Q: What does r2SCAN on HSE06 geometries give for Li on Al's site in wurtzite AlN in P63mc (charge +1, spin 3/2, about C3v symmetry, nucleus: Al with 4 N at 1.87 to 1.90 Å, 1.9 Å from the atom with the most spin, mean of 6 alike) (remark: the isotropic part lacks core polarization)?
A: The isotropic component of the aluminum-27 hyperfine interaction is -8.64 MHz and the b(²⁷Al) = (A_∥ − A_iso)/2 is 0.33 MHz.